When Sc₈C₃N (space group R3̄m, no. 166) is calculated with r²SCAN, the (1/ρ)(dρ/dT) at room temperature is 0.45 % per K, the specific electrical resistance at 77 K is 2.0 μΩ-cm, the ρ_wire (8 nm, 300 K, best of three axes) is 41 μΩ-cm, the current-weighted MFP at room temperature is 9.9 nm, the Drude relaxation time at room temperature is 32 fs and the electronic thermal conductivity κ_e at room temperature estimated using the Wiedemann-Franz law is 25 W/m-K. When LaZn2PN4 (space group I-42m) is calculated with r²SCAN, the La phonon band center is 137 cm-1, the Zn phonon band center is 182 cm-1, the P phonon band center is 544 cm-1 and the N phonon band center is 546 cm-1. We ran r²SCAN+U on La₄NiO₈ (space group Cmmm, no. 65) (remark: has imaginary modes; without LO-TO splitting) and found that its highest-frequency Γ mode without LO–TO splitting is 674 cm-1. When HoPS₄ (space group I4₁/acd, no. 142) is calculated with r²SCAN, the mean on-site interatomic force constant (IFC) for Ho is 101 N/m, the mean on-site interatomic force constant (IFC) for P is 400 N/m and the mean on-site interatomic force constant (IFC) for S is 156 N/m. When ZrSn3F10 (space group Cmcm) is calculated with r²SCAN+rVV10, the hull distance is 64 meV atom⁻¹, the cohesive energy is 4.77 eV per atom, the ρ_calc is 5.31 g/cc and the formation energy per atom including spin-orbit coupling is -2.962 eV per atom. We ran r²SCAN+U on ZnCo3F8 (space group C222) and found that its root-mean-square displacement of fluorine atoms along a at 298 K is 0.119 angstrom, its root-mean-square displacement of fluorine atoms along b at 298 K is 0.109 angstrom and its rms thermal displacement of F atoms parallel to c at 298 K is 0.111 angstrom. When n-type conduction in Li₁₄P₂O₃N₆ (space group P3̄, no. 147) is calculated with r²SCAN + SOC, the S (300 K, doping 1e+18 cm⁻³) is -442 μV/K, the S (300 K, doping 1e+19 cm⁻³) is -250 μV/K, the S (300 K, doping 1e+20 cm⁻³) is -109 μV/K and the S (300 K, doping 1e+21 cm⁻³) is -62 μV/K. We ran r²SCAN+rVV10 on LiBH4·H2O (space group P21/c) and found that its Li phonon band center is 353 cm-1, its H phonon band center is 1417 cm-1, its B phonon band center is 562 cm-1 and its O phonon band center is 388 cm-1. We ran r²SCAN+U on GeVO₄ (space group Cmmm, no. 65) (600 K) and found that its wavenumber below which modes carry 50% of the heat in a polycrystal with 100 nm grains is 179 cm-1 and its wavenumber below which modes carry 90% of the heat in a polycrystal with 100 nm grains is 380 cm-1. We ran r²SCAN+U on NaNiZr₂F₁₁ (space group C2/m, no. 12) and found that its net spin moment is 0.00 μ_B/atom. When delta-GaSe (300 K) is calculated with r²SCAN+rVV10, the κ_L is 17 W/m-K, the lattice thermal conductivity κ_l in the absence of isotopic disorder is 18 W/m-K, the lattice thermal conductivity κ_L for 100 nm grains is 7.9 W/m-K, the phonon thermal diffusivity is 11 mm²/s, the volumetric heat capacity at constant volume is 1.59 MJ/(m³ K) and the heat-capacity-weighted phonon–phonon linewidth in per cent of frequency is 0.71. Experiment gives GaSe (phase not stated) a thermal conductivity of 9 W/(m K) (in the basal plane). We ran r²SCAN+rVV10 on Bi₂GeS₄ (space group Pnma, no. 62) and found that its maximum phonon frequency is 316 cm-1, its average phonon frequency is 153 cm-1, its Debye temperature from the mean lattice vibrational frequency is 294 K, its widest gap in the phonon density of states is 0 cm-1, its zero-point vibrational energy is 28.5 meV atom⁻¹ and its isochoric specific heat capacity (298 K) is 0.266 J g⁻¹ K⁻¹.